First-principles data

According to r2SCAN, SrH2PbO2BrCl (space group Cm) (+3% uniaxial strain along [100]) has a frequency of the lowest Γ-point optical mode (negative values denote imaginary frequencies) of 47.29 cm^-1, an ε_∞ (isotropic average) of 3.491 and a directionally averaged long-wavelength refractive index of 1.868. According to HSE06, BaPtAu4 (space group Cmmm) (at 4 GPa) has a frequency of the lowest Γ-point optical mode (negative values denote imaginary frequencies) of 48.21 cm^-1.